Calculated properties

H$_{2}$S adsorbed on the clean α-MoO$_{3}$(010) surface, coverage 0.77 × 10¹⁴ cm⁻², molecular state / HSE06-D3//r²SCAN+rVV10 (remark: not checked against measurements) / adsorption energy (negative if bound): -0.24 eV
Ru(Me-amd)2(CO)2 adsorbed on Ru(10-15) precovered with 5.9 CO per nm², 1.69 nm² cell, Me-amd: N,N'-dimethylacetamidinate / optB88-vdW//rev-vdW-DF2 (remark: the same calculation in rev-vdW-DF2 missed its lab check on clean surfaces) / adsorption energy (negative if bound): -4.94 eV
HCl on aminated m-HfO$_{2}$(001) (3.8 bridging NH$_{2}$ and 3.8 bridging OH per nm²), coverage 0.95 × 10¹⁴ cm⁻², molecular state / RPA+rSE@PBEsol//r²SCAN+rVV10 (remark: not checked against measurements; the surface is metastable, as it has a lower form; at best metastable, as a reacted form is lower in r2SCAN+rVV10) / adsorption energy (negative if bound): -0.26 eV
Mo(110) with adsorbed N$_{2}$ / r²SCAN+rVV10//rev-vdW-DF2 (remark: the same calculation in rev-vdW-DF2 missed its lab check) / adsorption energy (negative if bound): -1.80 eV / formation energy (against NH3(g) and H2(g)): 0.19 eV
AlH2(MeCp) adsorbed on Al/Sc-terminated Al3Sc(111) / rev-vdW-DF2 (remark: this method missed its lab check; some starts fell apart, so it may be short-lived) / adsorption energy (negative if bound): -1.81 eV / formation energy (against Al(s), CH4(g) and H2(g)): 5.28 eV
CoCp2 adsorbed on bare C54-TiSi2(001), coverage 0.64 × 10¹⁴ cm⁻², molecular state / rev-vdW-DF2 (remark: not checked against measurements; partly dissociated, with a bond stretched by over 18%; the thin slab distorts; the surface is metastable, as it has a lower form) / adsorption energy (negative if bound): -3.08 eV
Ti(OiPr)4 adsorbed on bare rutile SnO2(110), coverage 0.58 per nm², intact / HSE06-D3//r²SCAN+rVV10 (remark: not checked against measurements; depends on the slab's thickness) / adsorption energy (negative if bound): -3.40 eV
Co(0001) with adsorbed CoO / optB88-vdW//rev-vdW-DF2 (remark: the same calculation in rev-vdW-DF2 missed its lab check) / adsorption energy (negative if bound): -4.50 eV / formation energy (against Co(s), H2O(g) and H2(g)): 0.84 eV
Pt(MeCp)Me3 adsorbed on bare TiN(100), coverage 0.86 per nm², intact / rev-vdW-DF2 (remark: the same calculation in r2SCAN+rVV10 missed its lab check; partly dissociated, with a bond stretched by over 18%) / adsorption energy (negative if bound): -1.66 eV
BCl$_{2}$ adsorption complex on clean Cu(111), coverage 1.14 × 10¹⁴ cm⁻², molecular state / r²SCAN+rVV10 (remark: this method missed its lab check; a lower site may have been missed) / adsorption energy (negative if bound): -2.56 eV
HF on Al-terminated RuAl(100) / RPBE//rev-vdW-DF2 (remark: the same calculation in rev-vdW-DF2 missed its lab check; some starts fell apart, so it may be short-lived) / adsorption energy (negative if bound): -0.16 eV
CH4 adsorbed on amorphous SiO2 with 4.1 Si-CH3 per nm², coverage 0.69 per nm², intact / RPBE-D3//r²SCAN+rVV10 (remark: not checked against measurements; one small patch, and a learned potential made the glass) / adsorption energy (negative if bound): -0.24 eV
freestanding MoS$_{2}$ monolayer with adsorbed CF$_{2}$, coverage 0.72 × 10¹⁴ cm⁻², molecular state / HSE06-D3//r²SCAN+rVV10 (remark: not checked against measurements) / adsorption energy (negative if bound): -0.18 eV
W(110) with adsorbed WO$_{2}$ / optB88-vdW//rev-vdW-DF2 (remark: the same calculation in rev-vdW-DF2 missed its lab check) / adsorption energy (negative if bound): -6.38 eV / formation energy (against W(s), H2O(g) and H2(g)): -2.37 eV
HfCp(NMe2)3 adsorbed on bare amorphous InGaZnO4, coverage 0.86 × 10¹⁴ cm⁻², molecular state / rev-vdW-DF2//r²SCAN+rVV10 (remark: not checked against measurements; one small patch, and a learned potential made the glass) / adsorption energy (negative if bound): -2.95 eV
CO adsorbed on Ir(211) precovered with 3.7 O per nm², 1.09 nm² cell / optB88-vdW//rev-vdW-DF2 (remark: the same calculation in rev-vdW-DF2 missed its lab check on clean surfaces) / adsorption energy (negative if bound): -2.02 eV / change in adsorption energy from the clean surface (positive if weaker): 0.37 eV
pyridine adsorbed on amorphous Al2O3 with 7.2 F per nm², coverage 0.90 × 10¹⁴ cm⁻², molecular state / rev-vdW-DF2//r²SCAN+rVV10 (remark: not checked against measurements; one small patch, and a learned potential made the glass; the surface is metastable, as it has a lower form) / adsorption energy (negative if bound): -1.95 eV
SiH$_{3}$(NiPr$_{2}$) on unpassivated InP(110), coverage 0.68 × 10¹⁴ cm⁻², molecular state / rev-vdW-DF2//r²SCAN+rVV10 (remark: the same calculation in r2SCAN+rVV10 missed its lab check) / adsorption energy (negative if bound): -0.70 eV
PH3 adsorbed on Si(100)-(2×1), with one H on each dimer atom, coverage 0.85 per nm², intact / RPA+rSE@PBEsol//r²SCAN+rVV10 (remark: not checked against measurements) / adsorption energy (negative if bound): -0.23 eV
adsorbed CH$_{4}$ on Rh(111) with preadsorbed CH at 4.0 per nm², surface cell area 1.01 nm² / RPBE//rev-vdW-DF2 (remark: the same calculation in rev-vdW-DF2 missed its lab check on clean surfaces) / adsorption energy (negative if bound): 0.09 eV / change in adsorption energy from the clean surface (positive if weaker): -0.02 eV
SiI4 adsorbed on Si0.5Ge0.5(100)-(2×1), with one H on each dimer atom, coverage 0.82 per nm², intact / RPBE-D3//r²SCAN+rVV10 (remark: not checked against measurements; one random arrangement of the alloy) / adsorption energy (negative if bound): -0.54 eV
MoOCl$_{3}$ on Si-terminated Mo$_{5}$Si$_{3}$(110) / r²SCAN+rVV10//rev-vdW-DF2 (remark: the same calculation in rev-vdW-DF2 missed its lab check; a bond is so stretched that an adsorbate may be little more than its pieces) / adsorption energy (negative if bound): -3.58 eV / formation energy (against Mo(s), HCl(g), H2O(g) and H2(g)): -4.05 eV
dicobalt hexacarbonyl tert-butylacetylene adsorbed on bare monoclinic ZrO2(-111), coverage 0.75 × 10¹⁴ cm⁻², molecular state / rev-vdW-DF2//r²SCAN+rVV10 (remark: not checked against measurements; at best metastable, as a reacted form is lower in r2SCAN+rVV10) / adsorption energy (negative if bound): -1.36 eV
adsorbed H$_{2}$O on rutile GeO$_{2}$(110) after fluorination to 5.6 terminal plus 5.6 bridging F per nm², coverage 0.93 × 10¹⁴ cm⁻², molecular state / r²SCAN+rVV10 (remark: not checked against measurements; depends on the slab's thickness) / adsorption energy (negative if bound): -0.35 eV